Computed values

formula	method	remark	thermochemical reaction threshold ΔE(0 K) [eV]
the gas-phase dissociative ionization e⁻ + GeH(NH2)3 → Ge(NH2)3⁺ + H + 2 e⁻	ωB97M-V//ωB97X-D3(BJ)	not checked against measurements	9.44
gas-phase dissociative ionization e⁻ + SnHMe2 → SnMe2 + H⁺ + 2 e⁻	CCSD(T)//ωB97X-D3(BJ)	not checked against measurements	15.52
reaction OsF3(g) + e⁻ → OsF2⁺(g) + F⁻(g) + e⁻	ωB97M-V//ωB97X-D3(BJ)	not checked against measurements	10.49
gas-phase dissociative ionization e⁻ + TiEtCl3 → TiEtCl2 + Cl⁺ + 2 e⁻	ωB97M-V//ωB97X-D3(BJ)	not checked against measurements	17.06